Relaxed structures from a DFT study of these cases:
- the reaction [C2H6ClSi]* + Hf(NMe2)4 → NMe2* + [C2H6ClSi]Hf(NMe2)3* (Hf(NMe2)4 = tetrakis(dimethylamido)hafnium) at a full inhibitor layer of chlorotrimethylsilane (bound by SiMe3Cl → SiC3H8Cl* + ½ H2; 2.5 per nm²) on bare Ru(0001)
- the reaction Hf(NMe2)4 → C8H23HfN4* + H* (by C-H scission; Hf(NMe2)4 = tetrakis(dimethylamido)hafnium) at a full inhibitor layer of chlorotrimethylsilane (bound by SiMe3Cl → SiC3H8Cl* + ½ H2; 2.5 per nm²) on bare Ru(0001)
- the reaction Hf(NMe2)4 → Hf(NMe2)3* + NMe2* (Hf(NMe2)4 = tetrakis(dimethylamido)hafnium) at a full inhibitor layer of chlorotrimethylsilane (bound by SiMe3Cl → SiC3H8Cl* + ½ H2; 2.5 per nm²) on bare Ru(0001)
- tetrakis(dimethylamido)hafnium adsorbed on a full inhibitor layer of chlorotrimethylsilane (bound by SiMe3Cl → SiC3H8Cl* + ½ H2; 2.5 per nm²), less one molecule per cell, on bare Ru(0001)
- the reaction Hf(NMe2)4 → C8H23HfN4* + H* (by C-H scission; Hf(NMe2)4 = tetrakis(dimethylamido)hafnium) at a full inhibitor layer of chlorotrimethylsilane (bound by SiMe3Cl → SiC3H8Cl* + ½ H2; 2.5 per nm²), less one molecule per cell, on bare Ru(0001)
- the reaction Hf(NMe2)4 → Hf(NMe2)3* + NMe2* (Hf(NMe2)4 = tetrakis(dimethylamido)hafnium) at a full inhibitor layer of chlorotrimethylsilane (bound by SiMe3Cl → SiC3H8Cl* + ½ H2; 2.5 per nm²), less one molecule per cell, on bare Ru(0001)
- the reaction [Cl]* + Hf(NMe2)4 → NMe2* + [Cl]Hf(NMe2)3 (Hf(NMe2)4 = tetrakis(dimethylamido)hafnium) at a full inhibitor layer of chlorotrimethylsilane (bound by SiMe3Cl → SiC3H8Cl* + ½ H2; 2.5 per nm²), less one molecule per cell, on bare Ru(0001)

They can include metastable forms and reference structures, such as a clean host or a free molecule. Learned potentials proposed many of the starting structures, and made any amorphous part.

A slab (C17Cl3H48HfN4Ru100Si3), relaxed in r2SCAN+rVV10 with the first 50 atoms held:
176
Lattice="13.485 0 0 -6.7425 11.6784 0 0 0 27.5" pbc="T T F"
Ru 0 1.557 6
Ru 2.697 1.557 6
Ru 5.394 1.557 6
Ru 8.091 1.557 6
Ru 10.788 1.557 6
Ru -1.349 3.893 6
Ru 1.348 3.893 6
Ru 4.045 3.893 6
Ru 6.742 3.893 6
Ru 9.439 3.893 6
Ru -2.697 6.229 6
Ru 0 6.229 6
Ru 2.697 6.229 6
Ru 5.394 6.229 6
Ru 8.091 6.229 6
Ru -4.046 8.564 6
Ru -1.349 8.564 6
Ru 1.348 8.564 6
Ru 4.045 8.564 6
Ru 6.742 8.564 6
Ru -5.394 10.9 6
Ru -2.697 10.9 6
Ru 0 10.9 6
Ru 2.697 10.9 6
Ru 5.394 10.9 6
Ru 1.348 0.779 8.126
Ru 4.045 0.779 8.126
Ru 6.742 0.779 8.126
Ru 9.439 0.779 8.126
Ru 12.136 0.779 8.126
Ru 0 3.114 8.126
Ru 2.697 3.114 8.126
Ru 5.394 3.114 8.126
Ru 8.091 3.114 8.126
Ru 10.788 3.114 8.126
Ru -1.349 5.45 8.126
Ru 1.348 5.45 8.126
Ru 4.045 5.45 8.126
Ru 6.742 5.45 8.126
Ru 9.439 5.45 8.126
Ru -2.697 7.786 8.126
Ru 0 7.786 8.126
Ru 2.697 7.786 8.126
Ru 5.394 7.786 8.126
Ru 8.091 7.786 8.126
Ru -4.046 10.121 8.126
Ru -1.349 10.121 8.126
Ru 1.348 10.121 8.126
Ru 4.045 10.121 8.126
Ru 6.742 10.121 8.126
Ru 5.38 1.547 10.234
Ru -0.013 1.57 10.199
Ru 1.326 3.898 10.213
Ru 6.74 3.896 10.247
Ru 9.438 3.885 10.222
Ru -2.694 6.239 10.242
Ru 5.398 6.237 10.241
Ru 8.096 6.235 10.24
Ru -1.359 8.559 10.237
Ru 1.351 8.563 10.217
Ru 4.051 8.566 10.234
Ru 6.751 8.56 10.24
Ru -5.395 10.887 10.239
Ru 0.002 10.91 10.241
Ru 2.713 1.545 10.263
Ru 8.093 1.547 10.256
Ru 10.798 1.55 10.29
Ru -1.343 3.894 10.268
Ru 4.049 3.895 10.254
Ru -0.012 6.211 10.287
Ru 2.682 6.23 10.261
Ru -4.037 8.554 10.25
Ru -2.705 10.905 10.259
Ru 2.715 10.907 10.261
Ru 5.399 10.914 10.278
Ru 1.373 0.744 12.294
Ru 6.71 0.804 12.293
Ru 2.704 3.115 12.284
Ru 5.402 3.098 12.299
Ru 10.757 3.148 12.296
Ru 8.111 3.157 12.275
Ru 4.08 5.446 12.342
Ru 6.771 5.424 12.265
Ru 9.412 5.431 12.257
Ru -2.724 7.786 12.304
Ru -0.008 7.796 12.287
Ru 2.716 7.784 12.283
Ru 5.401 7.78 12.267
Ru -4.016 10.136 12.28
Ru -1.348 10.093 12.302
Ru 1.339 10.099 12.262
Ru 4.053 10.076 12.343
Ru 6.775 10.102 12.277
Ru 4.07 0.78 12.401
Ru 9.417 0.805 12.367
Ru 0.018 3.109 12.443
Ru 1.338 5.443 12.445
Ru 8.101 7.793 12.395
Ru 12.119 0.753 12.501
Ru -1.455 5.457 12.453
C 0.02 1.533 13.753
C 1.333 3.915 13.791
H 1.053 0.876 13.993
H 2.373 3.307 14.018
H 8.467 1.032 14.147
C 5.258 1.546 14.067
H 6.314 1.122 14.214
H 5.43 2.682 14.183
H 4.76 4.881 14.213
Si 2.544 6.495 14.236
Cl 0.067 9.438 14.229
H 5.692 7.84 14.321
Si 11.021 0.233 14.508
H 10.712 3.423 14.536
N 7.822 7.929 14.521
N -1.951 5.384 14.632
H 7.035 9.912 14.564
H 6.528 6.287 14.703
H -4.679 9.773 14.723
H -0.112 1.771 14.811
H 8.594 3.507 14.783
C 3.991 5.396 14.844
Cl 3.991 9.743 14.837
C 9.236 0.743 14.914
H 1.048 3.952 14.851
Hf 9.557 6.529 14.908
C 6.542 7.362 14.881
C 7.861 9.299 14.998
H -1.1 3.508 15.134
C -2.066 4.02 15.143
H 0.064 5.567 15.238
H -0.822 7.085 15.153
H -2.644 9.289 15.251
H 3.527 4.581 15.401
C -0.902 6.035 15.423
H -4.181 11.577 15.405
H 6.999 3.776 15.499
H 4.568 6.005 15.54
H 2.035 11.593 15.458
H 9.307 1.623 15.553
C 8.08 3.855 15.685
Si 4.631 1.188 15.819
H 2.215 1.59 15.776
H 6.29 7.559 15.934
C 2.845 0.737 16.038
N 8.461 5.21 16.001
C 2.018 7.091 15.952
H 1.164 7.763 15.951
H 7.745 9.345 16.092
H -0.714 10.831 16.139
C 11.84 0.544 16.186
H 11.025 4.015 16.172
H 12.832 0.092 16.251
C -2.607 8.952 16.294
H 11.932 1.611 16.405
H 2.871 7.623 16.382
H 8.313 3.173 16.518
H -1.12 5.961 16.497
N -3.199 7.647 16.453
H 1.806 6.234 16.598
H -1.548 8.931 16.59
C 5.836 0.073 16.685
H 6.783 0.608 16.791
H -3.106 9.709 16.919
H 11.206 0.096 16.957
Cl 4.773 2.936 16.992
H 2.663 0.487 17.087
H 6.664 5.491 17.076
C 7.746 5.634 17.198
H 7.93 6.685 17.422
H -1.268 11.505 17.685
C -3.014 7.186 17.815
H -3.312 6.143 17.928
H 8.05 5.039 18.072
H -1.957 7.267 18.111
H -3.593 7.789 18.531

A slab (C9Cl3H24Ru100Si3), relaxed in r2SCAN+rVV10 with the first 50 atoms held:
139
Lattice="13.485 0 0 -6.7425 11.6784 0 0 0 25" pbc="T T F"
Ru 0 1.557 6
Ru 2.697 1.557 6
Ru 5.394 1.557 6
Ru 8.091 1.557 6
Ru 10.788 1.557 6
Ru -1.349 3.893 6
Ru 1.348 3.893 6
Ru 4.045 3.893 6
Ru 6.742 3.893 6
Ru 9.439 3.893 6
Ru -2.697 6.229 6
Ru 0 6.229 6
Ru 2.697 6.229 6
Ru 5.394 6.229 6
Ru 8.091 6.229 6
Ru -4.046 8.564 6
Ru -1.349 8.564 6
Ru 1.348 8.564 6
Ru 4.045 8.564 6
Ru 6.742 8.564 6
Ru -5.394 10.9 6
Ru -2.697 10.9 6
Ru 0 10.9 6
Ru 2.697 10.9 6
Ru 5.394 10.9 6
Ru 1.348 0.779 8.126
Ru 4.045 0.779 8.126
Ru 6.742 0.779 8.126
Ru 9.439 0.779 8.126
Ru 12.136 0.779 8.126
Ru 0 3.114 8.126
Ru 2.697 3.114 8.126
Ru 5.394 3.114 8.126
Ru 8.091 3.114 8.126
Ru 10.788 3.114 8.126
Ru -1.349 5.45 8.126
Ru 1.348 5.45 8.126
Ru 4.045 5.45 8.126
Ru 6.742 5.45 8.126
Ru 9.439 5.45 8.126
Ru -2.697 7.786 8.126
Ru 0 7.786 8.126
Ru 2.697 7.786 8.126
Ru 5.394 7.786 8.126
Ru 8.091 7.786 8.126
Ru -4.046 10.121 8.126
Ru -1.349 10.121 8.126
Ru 1.348 10.121 8.126
Ru 4.045 10.121 8.126
Ru 6.742 10.121 8.126
Ru 2.709 1.54 10.217
Ru -0.006 1.57 10.21
Ru 5.38 1.56 10.23
Ru 8.087 1.566 10.241
Ru -1.345 3.892 10.248
Ru 1.346 3.879 10.229
Ru 4.052 3.885 10.246
Ru 6.74 3.895 10.249
Ru 9.441 3.896 10.247
Ru -4.05 8.559 10.249
Ru -1.35 8.569 10.216
Ru -2.696 10.908 10.234
Ru -0.007 10.903 10.249
Ru 2.708 10.905 10.247
Ru 10.804 1.552 10.278
Ru -2.692 6.235 10.273
Ru 0 6.248 10.254
Ru 2.703 6.243 10.251
Ru 5.41 6.235 10.251
Ru 8.096 6.226 10.251
Ru 1.34 8.536 10.277
Ru 4.051 8.568 10.26
Ru 6.738 8.561 10.258
Ru -5.405 10.897 10.259
Ru 5.393 10.913 10.275
Ru 1.396 0.788 12.319
Ru 4.044 0.761 12.282
Ru 6.77 0.753 12.295
Ru 9.404 0.814 12.316
Ru -0.005 3.104 12.338
Ru 5.439 3.081 12.333
Ru 10.76 3.129 12.293
Ru 2.75 3.154 12.322
Ru 8.138 3.164 12.282
Ru 4.055 5.45 12.322
Ru 9.431 5.434 12.293
Ru 6.786 5.476 12.291
Ru -2.73 7.791 12.312
Ru 2.712 7.786 12.297
Ru 5.415 7.76 12.296
Ru 8.091 7.781 12.3
Ru -4.068 10.142 12.275
Ru -1.377 10.131 12.29
Ru 1.337 10.137 12.277
Ru 6.778 10.069 12.312
Ru -1.35 5.4 12.36
Ru 1.431 5.367 12.411
Ru 4.036 10.08 12.351
Ru 12.148 0.764 12.5
Ru -0.003 7.823 12.461
C 0.037 1.673 13.784
C 2.708 4.543 13.84
C 7.811 0.251 14.109
H 1.044 1.064 14.064
H 3.608 5.243 14.143
H 8.835 0.663 14.339
H -1.969 5.027 14.339
Si 0.401 6.266 14.266
Cl -1.476 8.714 14.257
H 1.103 10.858 14.427
Si 5.193 11.491 14.63
H -0.146 2.07 14.791
Cl 5.972 3.018 14.811
H 2.466 4.135 14.826
H 7.011 9.736 14.849
Cl 3.732 9.756 14.802
C -1.149 5.419 14.991
H -2.244 11.65 15.011
Si 6.704 1.063 15.386
C 6.611 10.559 15.456
H 10.589 1.716 15.557
H -0.809 4.543 15.551
H 2.286 7.274 15.552
H -1.648 6.122 15.665
H -6.04 11.227 15.684
C 1.299 6.881 15.8
C 5.176 0.125 15.855
C 11.205 0.919 15.977
H 0.72 7.678 16.277
H -1.303 10.821 16.255
H 6.246 10.12 16.389
H 12.023 1.385 16.535
H 1.417 6.072 16.527
H 4.648 0.682 16.632
H 10.61 0.342 16.688
H 8.491 2.207 16.67
C 7.67 1.529 16.908
H 8.095 0.632 17.366
H 7.025 2.016 17.642

A slab (C9Cl3H24Ru100Si3), relaxed in r2SCAN+rVV10 with the first 50 atoms held:
139
Lattice="13.485 0 0 -6.7425 11.6784 0 0 0 25" pbc="T T F"
Ru 0 1.557 6
Ru 2.697 1.557 6
Ru 5.394 1.557 6
Ru 8.091 1.557 6
Ru 10.788 1.557 6
Ru -1.349 3.893 6
Ru 1.348 3.893 6
Ru 4.045 3.893 6
Ru 6.742 3.893 6
Ru 9.439 3.893 6
Ru -2.697 6.229 6
Ru 0 6.229 6
Ru 2.697 6.229 6
Ru 5.394 6.229 6
Ru 8.091 6.229 6
Ru -4.046 8.564 6
Ru -1.349 8.564 6
Ru 1.348 8.564 6
Ru 4.045 8.564 6
Ru 6.742 8.564 6
Ru -5.394 10.9 6
Ru -2.697 10.9 6
Ru 0 10.9 6
Ru 2.697 10.9 6
Ru 5.394 10.9 6
Ru 1.348 0.779 8.126
Ru 4.045 0.779 8.126
Ru 6.742 0.779 8.126
Ru 9.439 0.779 8.126
Ru 12.136 0.779 8.126
Ru 0 3.114 8.126
Ru 2.697 3.114 8.126
Ru 5.394 3.114 8.126
Ru 8.091 3.114 8.126
Ru 10.788 3.114 8.126
Ru -1.349 5.45 8.126
Ru 1.348 5.45 8.126
Ru 4.045 5.45 8.126
Ru 6.742 5.45 8.126
Ru 9.439 5.45 8.126
Ru -2.697 7.786 8.126
Ru 0 7.786 8.126
Ru 2.697 7.786 8.126
Ru 5.394 7.786 8.126
Ru 8.091 7.786 8.126
Ru -4.046 10.121 8.126
Ru -1.349 10.121 8.126
Ru 1.348 10.121 8.126
Ru 4.045 10.121 8.126
Ru 6.742 10.121 8.126
Ru -0.001 1.569 10.205
Ru -1.348 3.899 10.209
Ru 1.335 3.887 10.234
Ru 4.058 3.9 10.247
Ru -2.698 6.224 10.249
Ru -0.027 6.228 10.229
Ru 2.704 6.222 10.249
Ru -4.05 8.56 10.241
Ru 4.06 8.566 10.241
Ru 2.706 10.906 10.242
Ru 10.786 1.537 10.259
Ru 2.712 1.551 10.258
Ru 5.406 1.558 10.258
Ru 8.084 1.56 10.259
Ru 6.746 3.888 10.256
Ru 9.434 3.901 10.255
Ru 5.399 6.223 10.262
Ru 8.094 6.225 10.26
Ru -1.345 8.555 10.26
Ru 1.343 8.551 10.25
Ru 6.733 8.561 10.265
Ru -5.403 10.902 10.278
Ru -2.691 10.911 10.253
Ru 0.003 10.91 10.268
Ru 5.397 10.898 10.282
Ru 1.392 0.796 12.32
Ru 4.053 0.776 12.287
Ru 9.464 0.827 12.299
Ru -0.008 3.106 12.335
Ru 2.7 3.131 12.27
Ru 5.396 3.114 12.335
Ru 8.14 3.124 12.302
Ru 10.767 3.134 12.282
Ru -1.33 5.393 12.339
Ru 1.387 5.409 12.299
Ru 9.461 5.432 12.302
Ru 4.04 5.466 12.299
Ru 6.773 5.466 12.3
Ru 0.002 7.744 12.344
Ru 5.435 7.733 12.305
Ru 8.074 7.731 12.289
Ru -2.719 7.775 12.309
Ru 2.724 7.781 12.28
Ru -4.017 10.11 12.295
Ru -1.359 10.112 12.288
Ru 1.359 10.105 12.276
Ru 6.777 0.762 12.357
Ru 12.16 0.826 12.414
Ru 6.776 10.068 12.366
Ru 4.02 10.092 12.453
C 0.011 1.651 13.788
H 1.016 1.043 14.074
C 1.877 5.102 14.322
H 0.044 8.376 14.333
Cl 2.677 9.215 14.267
Cl -2.741 9.386 14.272
H 7.528 9.663 14.275
Si 5.261 11.11 14.254
Si 0.033 5.698 14.409
C 7.035 0.477 14.48
H 8.082 0.202 14.689
H 1.977 4.082 14.716
H -0.223 1.973 14.808
Cl 4.994 3.013 14.812
H 8.203 3.705 14.798
H 2.596 5.778 14.795
H -0.316 11.297 14.792
C 6.759 10.138 14.937
C 0.006 7.498 15.023
H 6.362 9.31 15.53
H 10.22 0.514 15.614
Si 6.673 1.897 15.583
H -0.898 3.692 15.6
H -0.934 7.63 15.563
H -6.14 10.811 15.572
C 8.022 3.164 15.737
H 0.852 7.659 15.696
C -0.865 4.765 15.785
H -1.896 5.124 15.844
C 4.385 11.627 15.836
H 8.963 2.686 16.022
H 11.797 0.587 16.422
H 4.122 10.763 16.45
H 7.763 3.909 16.493
H -0.369 4.95 16.743
H 5.142 0.755 17.146
C 6.036 1.373 17.254
H 6.796 0.776 17.764
H 5.793 2.229 17.887

A slab (C17Cl3H48HfN4Ru100Si3), relaxed in r2SCAN+rVV10 with the first 50 atoms held:
176
Lattice="13.485 0 0 -6.7425 11.6784 0 0 0 27.5" pbc="T T F"
Ru 0 1.557 6
Ru 2.697 1.557 6
Ru 5.394 1.557 6
Ru 8.091 1.557 6
Ru 10.788 1.557 6
Ru -1.349 3.893 6
Ru 1.348 3.893 6
Ru 4.045 3.893 6
Ru 6.742 3.893 6
Ru 9.439 3.893 6
Ru -2.697 6.229 6
Ru 0 6.229 6
Ru 2.697 6.229 6
Ru 5.394 6.229 6
Ru 8.091 6.229 6
Ru -4.046 8.564 6
Ru -1.349 8.564 6
Ru 1.348 8.564 6
Ru 4.045 8.564 6
Ru 6.742 8.564 6
Ru -5.394 10.9 6
Ru -2.697 10.9 6
Ru 0 10.9 6
Ru 2.697 10.9 6
Ru 5.394 10.9 6
Ru 1.348 0.779 8.126
Ru 4.045 0.779 8.126
Ru 6.742 0.779 8.126
Ru 9.439 0.779 8.126
Ru 12.136 0.779 8.126
Ru 0 3.114 8.126
Ru 2.697 3.114 8.126
Ru 5.394 3.114 8.126
Ru 8.091 3.114 8.126
Ru 10.788 3.114 8.126
Ru -1.349 5.45 8.126
Ru 1.348 5.45 8.126
Ru 4.045 5.45 8.126
Ru 6.742 5.45 8.126
Ru 9.439 5.45 8.126
Ru -2.697 7.786 8.126
Ru 0 7.786 8.126
Ru 2.697 7.786 8.126
Ru 5.394 7.786 8.126
Ru 8.091 7.786 8.126
Ru -4.046 10.121 8.126
Ru -1.349 10.121 8.126
Ru 1.348 10.121 8.126
Ru 4.045 10.121 8.126
Ru 6.742 10.121 8.126
Ru -0.006 1.573 10.203
Ru 5.387 1.557 10.226
Ru -1.335 3.884 10.227
Ru 1.347 3.879 10.231
Ru 4.062 3.892 10.248
Ru 0.015 6.226 10.247
Ru 2.713 6.236 10.247
Ru 5.406 6.232 10.246
Ru 8.089 6.228 10.226
Ru -4.048 8.559 10.245
Ru -1.337 8.559 10.235
Ru -2.687 10.905 10.248
Ru 2.709 1.542 10.251
Ru 10.805 1.539 10.297
Ru 8.086 1.555 10.257
Ru 6.737 3.896 10.259
Ru 9.433 3.911 10.252
Ru -2.712 6.231 10.251
Ru 1.363 8.549 10.263
Ru 4.05 8.566 10.267
Ru 6.741 8.563 10.253
Ru -5.397 10.897 10.257
Ru -0.007 10.904 10.255
Ru 2.708 10.906 10.254
Ru 5.401 10.918 10.279
Ru 6.762 0.736 12.318
Ru 1.397 0.769 12.319
Ru 4.049 0.75 12.286
Ru 9.428 0.789 12.303
Ru 0.004 3.12 12.338
Ru 2.727 3.138 12.286
Ru 5.422 3.072 12.336
Ru 8.094 3.128 12.29
Ru 10.772 3.143 12.321
Ru -1.295 5.428 12.26
Ru 4.065 5.439 12.317
Ru 6.737 5.468 12.31
Ru -2.694 7.804 12.302
Ru 0.006 7.773 12.317
Ru 2.719 7.78 12.296
Ru 5.408 7.772 12.294
Ru 8.098 7.8 12.321
Ru -4.063 10.123 12.281
Ru -1.365 10.087 12.305
Ru 1.342 10.134 12.281
Ru 6.786 10.055 12.308
Ru 1.386 5.426 12.394
Ru 9.528 5.407 12.383
Ru 4.045 10.092 12.356
Ru 12.157 0.765 12.517
H 8.113 6.245 13.344
C 0.072 1.674 13.775
H 1.084 1.049 14.048
C 2.638 4.677 14.017
C 7.567 0.137 14.219
H 10.911 3.565 14.161
H 7.86 3.698 14.213
C 10.417 4.631 14.197
H 3.603 5.163 14.341
Cl -1.315 8.489 14.277
H 2.618 3.622 14.389
H 0.891 10.722 14.445
H 8.554 0.556 14.504
H -2.227 5.286 14.48
Si 1.22 5.776 14.694
Si 5.216 11.631 14.697
H -0.075 2.051 14.797
Cl 5.4 2.641 14.916
Cl 3.777 9.938 14.852
H 7.049 9.917 14.888
H -2.531 11.22 14.954
H 8.969 2.565 15.103
C 8.514 3.561 15.14
H 6.135 5.447 15.087
N 9.473 4.604 15.245
H 2.922 7.504 15.186
Si 6.326 0.759 15.473
H -0.463 4.072 15.466
H 5.528 7.052 15.494
C 6.642 10.713 15.525
C 1.977 7.2 15.642
H -3.504 9.079 15.628
H 1.321 8.073 15.664
H -6.013 11.379 15.774
C -1.91 11.406 15.835
C 0.022 4.953 15.884
C 5.835 6.084 15.925
H 8.409 8.341 15.889
H 10.109 1.005 15.996
C 11.198 1.044 16.044
H 11.497 2.091 15.957
H 7.789 3.588 15.966
H -0.753 5.673 16.168
H -1.623 10.442 16.259
H 4.944 5.629 16.388
C -4.142 8.616 16.389
H 6.281 10.247 16.446
H 4.23 0.262 16.576
H 2.182 6.897 16.674
H 0.557 4.672 16.797
Hf 8.877 5.743 16.871
N 6.913 6.238 16.868
H 11.495 0.68 17.032
N -3.522 7.445 16.992
C 7.125 1.128 17.126
H 8.054 1.694 17.076
H -1.532 8.155 17.096
H -4.38 9.382 17.145
H 7.351 0.164 17.594
H 6.246 8.117 17.589
H -2.314 4.164 17.689
C -2.331 7.764 17.743
H 6.431 1.661 17.782
C 6.568 7.132 17.958
H -1.945 6.874 18.247
N 9.274 4.595 18.496
H -2.531 8.525 18.513
H 10.448 2.835 18.601
C 10.56 3.93 18.567
H 5.757 6.726 18.58
H 7.432 7.299 18.618
H -2.355 4.233 19.458
H 7.467 4.774 19.543
C 8.434 4.274 19.627
H 8.247 3.191 19.693
H 8.895 4.58 20.578

A slab (C17Cl3H48HfN4Ru100Si3), relaxed in r2SCAN+rVV10 with the first 50 atoms held:
176
Lattice="13.485 0 0 -6.7425 11.6784 0 0 0 27.5" pbc="T T F"
Ru 0 1.557 6
Ru 2.697 1.557 6
Ru 5.394 1.557 6
Ru 8.091 1.557 6
Ru 10.788 1.557 6
Ru -1.349 3.893 6
Ru 1.348 3.893 6
Ru 4.045 3.893 6
Ru 6.742 3.893 6
Ru 9.439 3.893 6
Ru -2.697 6.229 6
Ru 0 6.229 6
Ru 2.697 6.229 6
Ru 5.394 6.229 6
Ru 8.091 6.229 6
Ru -4.046 8.564 6
Ru -1.349 8.564 6
Ru 1.348 8.564 6
Ru 4.045 8.564 6
Ru 6.742 8.564 6
Ru -5.394 10.9 6
Ru -2.697 10.9 6
Ru 0 10.9 6
Ru 2.697 10.9 6
Ru 5.394 10.9 6
Ru 1.348 0.779 8.126
Ru 4.045 0.779 8.126
Ru 6.742 0.779 8.126
Ru 9.439 0.779 8.126
Ru 12.136 0.779 8.126
Ru 0 3.114 8.126
Ru 2.697 3.114 8.126
Ru 5.394 3.114 8.126
Ru 8.091 3.114 8.126
Ru 10.788 3.114 8.126
Ru -1.349 5.45 8.126
Ru 1.348 5.45 8.126
Ru 4.045 5.45 8.126
Ru 6.742 5.45 8.126
Ru 9.439 5.45 8.126
Ru -2.697 7.786 8.126
Ru 0 7.786 8.126
Ru 2.697 7.786 8.126
Ru 5.394 7.786 8.126
Ru 8.091 7.786 8.126
Ru -4.046 10.121 8.126
Ru -1.349 10.121 8.126
Ru 1.348 10.121 8.126
Ru 4.045 10.121 8.126
Ru 6.742 10.121 8.126
Ru -0.006 1.572 10.201
Ru 5.385 1.559 10.228
Ru -1.346 3.886 10.234
Ru 1.349 3.883 10.224
Ru 4.062 3.892 10.247
Ru 6.734 3.897 10.247
Ru 9.449 3.899 10.236
Ru 2.707 6.235 10.245
Ru 5.405 6.235 10.248
Ru -4.044 8.559 10.249
Ru -1.34 8.557 10.237
Ru 2.706 10.9 10.248
Ru 2.71 1.543 10.25
Ru 10.802 1.538 10.257
Ru 8.083 1.557 10.253
Ru -2.707 6.239 10.258
Ru 0.014 6.227 10.257
Ru 8.089 6.233 10.253
Ru 1.358 8.55 10.263
Ru 4.042 8.568 10.263
Ru 6.741 8.565 10.261
Ru -5.399 10.898 10.258
Ru -2.691 10.905 10.252
Ru -0.009 10.904 10.256
Ru 5.401 10.915 10.272
Ru 6.764 0.744 12.308
Ru 1.391 0.771 12.32
Ru 4.049 0.754 12.289
Ru 9.423 0.797 12.291
Ru 0.015 3.113 12.326
Ru 2.733 3.135 12.287
Ru 5.42 3.078 12.335
Ru 8.108 3.135 12.267
Ru 10.821 3.177 12.312
Ru -1.332 5.393 12.309
Ru 4.047 5.43 12.308
Ru 6.723 5.467 12.299
Ru -2.703 7.809 12.315
Ru 0.006 7.775 12.318
Ru 2.716 7.781 12.297
Ru 5.391 7.787 12.309
Ru 8.105 7.796 12.341
Ru -4.071 10.132 12.289
Ru -1.364 10.09 12.305
Ru 1.346 10.137 12.279
Ru 6.777 10.084 12.307
Ru 1.375 5.426 12.394
Ru 9.405 5.441 12.352
Ru 4.049 10.099 12.351
Ru 12.155 0.78 12.512
H 6.777 7.035 13.388
C 0.062 1.7 13.777
C 2.681 4.693 14.008
H 1.059 1.069 14.055
H 8.721 2.948 14.085
C 7.713 0.22 14.162
C 10.926 4.362 14.154
H -1.801 5.182 14.305
H 3.655 5.182 14.308
Cl -1.237 8.543 14.262
H 8.721 0.637 14.401
H 2.666 3.648 14.402
N 9.605 4.891 14.433
H 1.031 10.816 14.437
Si 11.899 0.07 14.713
Si 1.297 5.814 14.692
H -0.086 2.101 14.789
H 11.234 3.569 14.846
C 8.699 3.83 14.81
Cl 5.552 2.754 14.903
H 7.673 4.182 14.929
Cl 3.767 10.029 14.863
H 2.894 7.683 14.953
H -2.33 11.433 14.999
H 5.925 5.454 15.08
H -3.396 9.701 15.136
H -4.962 8.94 15.189
H 6.771 9.927 15.152
Si 6.539 0.903 15.447
H 4.944 6.867 15.428
C 2.053 7.299 15.536
H 1.331 8.111 15.646
C 6.553 10.887 15.627
H 10.174 1.624 15.68
H 9.015 3.357 15.744
H -0.242 4.08 15.681
H -6.008 11.466 15.652
Hf 8.792 6.476 15.754
C -4.087 9.185 15.813
C 5.696 6.187 15.858
C -1.669 11.541 15.862
C 11.097 1.164 16.027
C 0.226 5.01 16
H -1.373 10.544 16.189
H 11.775 1.964 16.34
H -0.556 5.709 16.31
N 6.873 6.911 16.264
N -3.547 7.983 16.402
H 2.432 7.031 16.529
H -4.43 9.896 16.578
H 4.516 0.344 16.669
H 5.227 5.655 16.703
H 6.242 10.682 16.654
H -2.427 4.83 16.805
H 10.871 0.559 16.91
H 0.849 4.811 16.877
H 8.239 2.01 16.957
H -1.605 8.535 17.039
H 5.724 8.532 16.967
C 7.392 1.333 17.051
C 6.535 7.871 17.298
N 9.077 5.266 17.374
C -2.568 8.183 17.436
H 7.765 0.401 17.488
C 10.359 4.642 17.622
H 7.396 8.487 17.566
H 10.266 3.548 17.732
H 6.679 1.773 17.752
H -2.386 7.246 17.963
H 7.171 5.371 18.243
H 6.187 7.364 18.212
H -2.911 8.927 18.17
H -2.658 5.01 18.548
C 8.17 5.002 18.47
H 8.099 3.922 18.67
H 8.509 5.476 19.405
